Task: estimate the scalar-relativistic r2SCAN result for a single gas-phase pair of neutral F and Ru atoms (lowest-energy electronic state found).
Answer: energy difference ΔE between the second-lowest and lowest electronic configurations found at a separation of 0.2 Å 0.44 eV, energy difference ΔE between the second-lowest and lowest electronic configurations found at a separation of 0.6 Å 0.11 eV, energy difference ΔE between the second-lowest and lowest electronic configurations found at a separation of 0.7 Å 0.39 eV, energy difference ΔE between the second-lowest and lowest electronic configurations found at a separation of 0.8 Å 0.51 eV, energy difference ΔE between the second-lowest and lowest electronic configurations found at a separation of 0.9 Å 0.46 eV and energy difference ΔE between the second-lowest and lowest electronic configurations found at a separation of 1 Å 0.32 eV

Task: estimate the scalar-relativistic r2SCAN result for an isolated pair of neutral Ru and Cs atoms (lowest electronic state found).
Answer: energy difference ΔE between the second-lowest and lowest electronic configurations found at a separation of 1.4 Å 0.45 eV, energy difference ΔE between the second-lowest and lowest electronic configurations found at a separation of 1.5 Å 0.10 eV, energy difference ΔE between the second-lowest and lowest electronic configurations found at a separation of 1.6 Å 0.49 eV and energy difference ΔE between the second-lowest and lowest electronic configurations found at a separation of 2.2 Å 0.45 eV

Q: What does scalar-relativistic r2SCAN give for a single gas-phase pair of neutral As and Ir atoms (lowest-energy electronic state found)?
A: The energy difference ΔE between the second-lowest and lowest electronic configurations found at a separation of 1.2 Å is 0.66 eV, the energy difference ΔE between the second-lowest and lowest electronic configurations found at a separation of 1.8 Å is 0.96 eV and the energy difference ΔE between the second-lowest and lowest electronic configurations found at a separation of 2 Å is 0.40 eV.

Q: What does scalar-relativistic r2SCAN give for a single gas-phase pair of neutral Mg and Zr atoms (lowest-energy electronic state found)?
A: The energy difference ΔE between the second-lowest and lowest electronic configurations found at a separation of 2.4 Å is 0.46 eV and the energy difference ΔE between the second-lowest and lowest electronic configurations found at a separation of 2.6 Å is 0.29 eV.

Q: What does scalar-relativistic r2SCAN give for a single gas-phase pair of neutral Nb and Tl atoms (lowest-energy electronic state found)?
A: The energy difference ΔE between the second-lowest and lowest electronic configurations found at a separation of 0.8 Å is 0.25 eV, the energy difference ΔE between the second-lowest and lowest electronic configurations found at a separation of 0.9 Å is 0.04 eV, the energy difference ΔE between the second-lowest and lowest electronic configurations found at a separation of 1 Å is 0.02 eV, the energy difference ΔE between the second-lowest and lowest electronic configurations found at a separation of 1.1 Å is 0.02 eV, the energy difference ΔE between the second-lowest and lowest electronic configurations found at a separation of 1.2 Å is 0.04 eV and the energy difference ΔE between the second-lowest and lowest electronic configurations found at a separation of 1.3 Å is 0.04 eV.

Q: What does scalar-relativistic r2SCAN give for a single gas-phase pair of neutral Xe and Ta atoms (lowest-energy electronic state found)?
A: The energy difference ΔE between the second-lowest and lowest electronic configurations found at a separation of 1.2 Å is 0.62 eV, the energy difference ΔE between the second-lowest and lowest electronic configurations found at a separation of 1.3 Å is 0.22 eV, the energy difference ΔE between the second-lowest and lowest electronic configurations found at a separation of 1.4 Å is 0.09 eV, the energy difference ΔE between the second-lowest and lowest electronic configurations found at a separation of 1.5 Å is 0.14 eV, the energy difference ΔE between the second-lowest and lowest electronic configurations found at a separation of 1.6 Å is 0.13 eV and the energy difference ΔE between the second-lowest and lowest electronic configurations found at a separation of 1.8 Å is 0.12 eV.

Q: What does scalar-relativistic r2SCAN give for a single gas-phase pair of neutral In and Ba atoms (lowest-energy electronic state found)?
A: The energy difference ΔE between the second-lowest and lowest electronic configurations found at a separation of 1.8 Å is 0.59 eV, the energy difference ΔE between the second-lowest and lowest electronic configurations found at a separation of 2 Å is 0.38 eV, the energy difference ΔE between the second-lowest and lowest electronic configurations found at a separation of 2.2 Å is 0.13 eV, the energy difference ΔE between the second-lowest and lowest electronic configurations found at a separation of 2.4 Å is 0.21 eV, the energy difference ΔE between the second-lowest and lowest electronic configurations found at a separation of 2.6 Å is 0.56 eV and the energy difference ΔE between the second-lowest and lowest electronic configurations found at a separation of 2.8 Å is 0.86 eV.

Q: What does scalar-relativistic r2SCAN give for a single gas-phase pair of neutral Ti and W atoms (lowest-energy electronic state found)?
A: The energy difference ΔE between the second-lowest and lowest electronic configurations found at a separation of 0.3 Å is 0.82 eV, the energy difference ΔE between the second-lowest and lowest electronic configurations found at a separation of 0.35 Å is 0.42 eV, the energy difference ΔE between the second-lowest and lowest electronic configurations found at a separation of 1.4 Å is 0.36 eV, the energy difference ΔE between the second-lowest and lowest electronic configurations found at a separation of 1.5 Å is 0.07 eV, the energy difference ΔE between the second-lowest and lowest electronic configurations found at a separation of 1.6 Å is 0.75 eV and the energy difference ΔE between the second-lowest and lowest electronic configurations found at a separation of 1.8 Å is 0.34 eV.

Q: What does scalar-relativistic r2SCAN give for a single gas-phase pair of neutral Br and Mo atoms (lowest-energy electronic state found)?
A: The energy difference ΔE between the second-lowest and lowest electronic configurations found at a separation of 0.3 Å is 0.06 eV, the energy difference ΔE between the second-lowest and lowest electronic configurations found at a separation of 0.45 Å is 0.49 eV, the energy difference ΔE between the second-lowest and lowest electronic configurations found at a separation of 0.6 Å is 0.13 eV, the energy difference ΔE between the second-lowest and lowest electronic configurations found at a separation of 0.7 Å is 0.18 eV, the energy difference ΔE between the second-lowest and lowest electronic configurations found at a separation of 0.8 Å is 0.32 eV and the energy difference ΔE between the second-lowest and lowest electronic configurations found at a separation of 0.9 Å is 0.58 eV.

Q: What does scalar-relativistic r2SCAN give for a single gas-phase pair of neutral Ni and Lu atoms (lowest-energy electronic state found)?
A: The energy difference ΔE between the second-lowest and lowest electronic configurations found at a separation of 1.8 Å is 0.79 eV.

Q: What does scalar-relativistic r2SCAN give for a single gas-phase pair of neutral Mo and Lu atoms (lowest-energy electronic state found)?
A: The energy difference ΔE between the second-lowest and lowest electronic configurations found at a separation of 1.8 Å is 0.65 eV, the energy difference ΔE between the second-lowest and lowest electronic configurations found at a separation of 2 Å is 0.87 eV and the energy difference ΔE between the second-lowest and lowest electronic configurations found at a separation of 2.2 Å is 0.55 eV.

Task: estimate the scalar-relativistic r2SCAN result for an isolated pair of neutral F and Bi atoms (lowest electronic state found).
Answer: energy difference ΔE between the second-lowest and lowest electronic configurations found at a separation of 0.25 Å 0.05 eV, energy difference ΔE between the second-lowest and lowest electronic configurations found at a separation of 0.3 Å 0.19 eV, energy difference ΔE between the second-lowest and lowest electronic configurations found at a separation of 0.35 Å 0.50 eV, energy difference ΔE between the second-lowest and lowest electronic configurations found at a separation of 0.4 Å 0.42 eV, energy difference ΔE between the second-lowest and lowest electronic configurations found at a separation of 0.9 Å 0.32 eV and energy difference ΔE between the second-lowest and lowest electronic configurations found at a separation of 1 Å 0.64 eV

Task: estimate the scalar-relativistic r2SCAN result for a single gas-phase pair of neutral Ba and Hf atoms (lowest-energy electronic state found).
Answer: energy difference ΔE between the second-lowest and lowest electronic configurations found at a separation of 1.2 Å 0.29 eV, energy difference ΔE between the second-lowest and lowest electronic configurations found at a separation of 1.3 Å 0.35 eV, energy difference ΔE between the second-lowest and lowest electronic configurations found at a separation of 1.4 Å 0.47 eV, energy difference ΔE between the second-lowest and lowest electronic configurations found at a separation of 1.5 Å 0.80 eV, energy difference ΔE between the second-lowest and lowest electronic configurations found at a separation of 1.6 Å 0.77 eV and energy difference ΔE between the second-lowest and lowest electronic configurations found at a separation of 1.8 Å 0.37 eV

Task: estimate the scalar-relativistic r2SCAN result for a single gas-phase pair of neutral Xe and Os atoms (lowest-energy electronic state found).
Answer: energy difference ΔE between the second-lowest and lowest electronic configurations found at a separation of 1.5 Å 0.81 eV, energy difference ΔE between the second-lowest and lowest electronic configurations found at a separation of 1.6 Å 0.33 eV, energy difference ΔE between the second-lowest and lowest electronic configurations found at a separation of 1.8 Å 0.02 eV, energy difference ΔE between the second-lowest and lowest electronic configurations found at a separation of 2 Å 0.01 eV, energy difference ΔE between the second-lowest and lowest electronic configurations found at a separation of 2.2 Å 0.08 eV and energy difference ΔE between the second-lowest and lowest electronic configurations found at a separation of 2.4 Å 0.12 eV

Task: estimate the scalar-relativistic r2SCAN result for a single gas-phase pair of neutral Co and Te atoms (lowest-energy electronic state found).
Answer: energy difference ΔE between the second-lowest and lowest electronic configurations found at a separation of 0.5 Å 0.70 eV, energy difference ΔE between the second-lowest and lowest electronic configurations found at a separation of 0.7 Å 0.53 eV, energy difference ΔE between the second-lowest and lowest electronic configurations found at a separation of 1 Å 0.23 eV, energy difference ΔE between the second-lowest and lowest electronic configurations found at a separation of 1.2 Å 0.13 eV, energy difference ΔE between the second-lowest and lowest electronic configurations found at a separation of 1.3 Å 0.80 eV and energy difference ΔE between the second-lowest and lowest electronic configurations found at a separation of 1.4 Å 0.11 eV

Q: What does scalar-relativistic r2SCAN give for a single gas-phase pair of neutral Cd and In atoms (lowest-energy electronic state found)?
A: The energy difference ΔE between the second-lowest and lowest electronic configurations found at a separation of 2.6 Å is 0.66 eV and the energy difference ΔE between the second-lowest and lowest electronic configurations found at a separation of 2.8 Å is 0.45 eV.

Task: estimate the scalar-relativistic r2SCAN result for a single gas-phase pair of neutral S and Hf atoms (lowest-energy electronic state found).
Answer: energy difference ΔE between the second-lowest and lowest electronic configurations found at a separation of 1.4 Å 0.39 eV, energy difference ΔE between the second-lowest and lowest electronic configurations found at a separation of 1.5 Å 0.52 eV, energy difference ΔE between the second-lowest and lowest electronic configurations found at a separation of 1.6 Å 0.57 eV, energy difference ΔE between the second-lowest and lowest electronic configurations found at a separation of 1.8 Å 0.56 eV and energy difference ΔE between the second-lowest and lowest electronic configurations found at a separation of 2 Å 0.47 eV

Q: What does scalar-relativistic r2SCAN give for a single gas-phase pair of neutral Cl and Sc atoms (lowest-energy electronic state found)?
A: The energy difference ΔE between the second-lowest and lowest electronic configurations found at a separation of 1.2 Å is 0.01 eV, the energy difference ΔE between the second-lowest and lowest electronic configurations found at a separation of 1.3 Å is 0.66 eV, the energy difference ΔE between the second-lowest and lowest electronic configurations found at a separation of 1.4 Å is 0.71 eV, the energy difference ΔE between the second-lowest and lowest electronic configurations found at a separation of 1.5 Å is 0.65 eV, the energy difference ΔE between the second-lowest and lowest electronic configurations found at a separation of 1.6 Å is 0.53 eV and the energy difference ΔE between the second-lowest and lowest electronic configurations found at a separation of 1.8 Å is 0.18 eV.

Q: What does scalar-relativistic r2SCAN give for an isolated pair of neutral H and Rh atoms (lowest electronic state found)?
A: The energy difference ΔE between the second-lowest and lowest electronic configurations found at a separation of 0.6 Å is 0.92 eV, the energy difference ΔE between the second-lowest and lowest electronic configurations found at a separation of 0.8 Å is 0.33 eV, the energy difference ΔE between the second-lowest and lowest electronic configurations found at a separation of 0.9 Å is 0.89 eV, the energy difference ΔE between the second-lowest and lowest electronic configurations found at a separation of 1 Å is 0.85 eV, the energy difference ΔE between the second-lowest and lowest electronic configurations found at a separation of 1.1 Å is 0.83 eV and the energy difference ΔE between the second-lowest and lowest electronic configurations found at a separation of 1.2 Å is 0.83 eV.

Q: What does scalar-relativistic r2SCAN give for an isolated pair of neutral Zr and Cd atoms (lowest electronic state found)?
A: The energy difference ΔE between the second-lowest and lowest electronic configurations found at a separation of 0.8 Å is 0.41 eV, the energy difference ΔE between the second-lowest and lowest electronic configurations found at a separation of 0.9 Å is 0.62 eV, the energy difference ΔE between the second-lowest and lowest electronic configurations found at a separation of 1 Å is 0.85 eV, the energy difference ΔE between the second-lowest and lowest electronic configurations found at a separation of 1.1 Å is 0.90 eV, the energy difference ΔE between the second-lowest and lowest electronic configurations found at a separation of 1.2 Å is 0.81 eV and the energy difference ΔE between the second-lowest and lowest electronic configurations found at a separation of 1.3 Å is 0.61 eV.

Q: What does scalar-relativistic r2SCAN give for a single gas-phase pair of neutral B and Te atoms (lowest-energy electronic state found)?
A: The energy difference ΔE between the second-lowest and lowest electronic configurations found at a separation of 0.15 Å is 0.13 eV, the energy difference ΔE between the second-lowest and lowest electronic configurations found at a separation of 0.4 Å is 0.78 eV, the energy difference ΔE between the second-lowest and lowest electronic configurations found at a separation of 0.7 Å is 0.28 eV, the energy difference ΔE between the second-lowest and lowest electronic configurations found at a separation of 0.8 Å is 0.27 eV and the energy difference ΔE between the second-lowest and lowest electronic configurations found at a separation of 0.9 Å is 0.65 eV.

Q: What does scalar-relativistic r2SCAN give for an isolated pair of neutral Fe and Hg atoms (lowest electronic state found)?
A: The energy difference ΔE between the second-lowest and lowest electronic configurations found at a separation of 1.8 Å is 0.14 eV, the energy difference ΔE between the second-lowest and lowest electronic configurations found at a separation of 2 Å is 0.03 eV, the energy difference ΔE between the second-lowest and lowest electronic configurations found at a separation of 2.2 Å is 0.04 eV, the energy difference ΔE between the second-lowest and lowest electronic configurations found at a separation of 2.4 Å is 0.06 eV and the energy difference ΔE between the second-lowest and lowest electronic configurations found at a separation of 2.6 Å is 0.01 eV.

Q: What does scalar-relativistic r2SCAN give for a single gas-phase pair of neutral Zn and Y atoms (lowest-energy electronic state found)?
A: The energy difference ΔE between the second-lowest and lowest electronic configurations found at a separation of 1.3 Å is 0.02 eV, the energy difference ΔE between the second-lowest and lowest electronic configurations found at a separation of 1.4 Å is 0.01 eV, the energy difference ΔE between the second-lowest and lowest electronic configurations found at a separation of 1.5 Å is 0.08 eV, the energy difference ΔE between the second-lowest and lowest electronic configurations found at a separation of 1.6 Å is 0.22 eV, the energy difference ΔE between the second-lowest and lowest electronic configurations found at a separation of 1.8 Å is 0.57 eV and the energy difference ΔE between the second-lowest and lowest electronic configurations found at a separation of 2 Å is 0.78 eV.

Q: What does scalar-relativistic r2SCAN give for an isolated pair of neutral He and Ir atoms (lowest electronic state found)?
A: The energy difference ΔE between the second-lowest and lowest electronic configurations found at a separation of 0.2 Å is 0.95 eV, the energy difference ΔE between the second-lowest and lowest electronic configurations found at a separation of 0.25 Å is 0.72 eV, the energy difference ΔE between the second-lowest and lowest electronic configurations found at a separation of 0.3 Å is 0.39 eV, the energy difference ΔE between the second-lowest and lowest electronic configurations found at a separation of 0.35 Å is 0.02 eV, the energy difference ΔE between the second-lowest and lowest electronic configurations found at a separation of 0.4 Å is 0.41 eV and the energy difference ΔE between the second-lowest and lowest electronic configurations found at a separation of 0.45 Å is 0.76 eV.

Q: What does scalar-relativistic r2SCAN give for a single gas-phase pair of neutral Nb and Rh atoms (lowest-energy electronic state found)?
A: The energy difference ΔE between the second-lowest and lowest electronic configurations found at a separation of 1.6 Å is 0.22 eV, the energy difference ΔE between the second-lowest and lowest electronic configurations found at a separation of 1.8 Å is 0.40 eV and the energy difference ΔE between the second-lowest and lowest electronic configurations found at a separation of 2 Å is 0.50 eV.

Task: estimate the scalar-relativistic r2SCAN result for a single gas-phase pair of neutral Ga and Sr atoms (lowest-energy electronic state found).
Answer: energy difference ΔE between the second-lowest and lowest electronic configurations found at a separation of 2.2 Å 0.89 eV and energy difference ΔE between the second-lowest and lowest electronic configurations found at a separation of 2.6 Å 0.57 eV

Q: What does scalar-relativistic r2SCAN give for a single gas-phase pair of neutral As and Cd atoms (lowest-energy electronic state found)?
A: The energy difference ΔE between the second-lowest and lowest electronic configurations found at a separation of 0.35 Å is 0.89 eV, the energy difference ΔE between the second-lowest and lowest electronic configurations found at a separation of 0.45 Å is 0.18 eV, the energy difference ΔE between the second-lowest and lowest electronic configurations found at a separation of 1 Å is 0.60 eV, the energy difference ΔE between the second-lowest and lowest electronic configurations found at a separation of 1.1 Å is 0.08 eV, the energy difference ΔE between the second-lowest and lowest electronic configurations found at a separation of 1.2 Å is 0.56 eV and the energy difference ΔE between the second-lowest and lowest electronic configurations found at a separation of 1.3 Å is 0.93 eV.

Q: What does scalar-relativistic r2SCAN give for a single gas-phase pair of neutral Co and Se atoms (lowest-energy electronic state found)?
A: The energy difference ΔE between the second-lowest and lowest electronic configurations found at a separation of 0.3 Å is 0.57 eV, the energy difference ΔE between the second-lowest and lowest electronic configurations found at a separation of 0.35 Å is 0.77 eV, the energy difference ΔE between the second-lowest and lowest electronic configurations found at a separation of 0.4 Å is 0.04 eV, the energy difference ΔE between the second-lowest and lowest electronic configurations found at a separation of 0.45 Å is 0.07 eV, the energy difference ΔE between the second-lowest and lowest electronic configurations found at a separation of 0.5 Å is 0.93 eV and the energy difference ΔE between the second-lowest and lowest electronic configurations found at a separation of 0.9 Å is 0.42 eV.

Task: estimate the scalar-relativistic r2SCAN result for a single gas-phase pair of neutral C and Ag atoms (lowest-energy electronic state found).
Answer: energy difference ΔE between the second-lowest and lowest electronic configurations found at a separation of 0.4 Å 0.77 eV, energy difference ΔE between the second-lowest and lowest electronic configurations found at a separation of 0.45 Å 0.95 eV, energy difference ΔE between the second-lowest and lowest electronic configurations found at a separation of 0.6 Å 0.18 eV, energy difference ΔE between the second-lowest and lowest electronic configurations found at a separation of 0.7 Å 0.36 eV, energy difference ΔE between the second-lowest and lowest electronic configurations found at a separation of 0.8 Å 0.29 eV and energy difference ΔE between the second-lowest and lowest electronic configurations found at a separation of 0.9 Å 0.15 eV

Q: What does scalar-relativistic r2SCAN give for a single gas-phase pair of neutral Mg and K atoms (lowest-energy electronic state found)?
A: The energy difference ΔE between the second-lowest and lowest electronic configurations found at a separation of 0.6 Å is 0.16 eV, the energy difference ΔE between the second-lowest and lowest electronic configurations found at a separation of 0.7 Å is 0.69 eV, the energy difference ΔE between the second-lowest and lowest electronic configurations found at a separation of 0.8 Å is 0.86 eV, the energy difference ΔE between the second-lowest and lowest electronic configurations found at a separation of 0.9 Å is 0.59 eV, the energy difference ΔE between the second-lowest and lowest electronic configurations found at a separation of 1 Å is 0.03 eV and the energy difference ΔE between the second-lowest and lowest electronic configurations found at a separation of 1.1 Å is 0.33 eV.

Task: estimate the scalar-relativistic r2SCAN result for a single gas-phase pair of neutral Ge and Os atoms (lowest-energy electronic state found).
Answer: energy difference ΔE between the second-lowest and lowest electronic configurations found at a separation of 1.4 Å 0.09 eV, energy difference ΔE between the second-lowest and lowest electronic configurations found at a separation of 1.5 Å 0.92 eV, energy difference ΔE between the second-lowest and lowest electronic configurations found at a separation of 1.6 Å 0.30 eV, energy difference ΔE between the second-lowest and lowest electronic configurations found at a separation of 1.8 Å 0.07 eV and energy difference ΔE between the second-lowest and lowest electronic configurations found at a separation of 2 Å 0.14 eV

Task: estimate the scalar-relativistic r2SCAN result for a single gas-phase pair of neutral Xe and Cs atoms (lowest-energy electronic state found).
Answer: energy difference ΔE between the second-lowest and lowest electronic configurations found at a separation of 0.35 Å 0.01 eV, energy difference ΔE between the second-lowest and lowest electronic configurations found at a separation of 0.5 Å 0.91 eV, energy difference ΔE between the second-lowest and lowest electronic configurations found at a separation of 0.8 Å 0.07 eV, energy difference ΔE between the second-lowest and lowest electronic configurations found at a separation of 0.9 Å 0.41 eV, energy difference ΔE between the second-lowest and lowest electronic configurations found at a separation of 1 Å 0.90 eV and energy difference ΔE between the second-lowest and lowest electronic configurations found at a separation of 1.1 Å 0.03 eV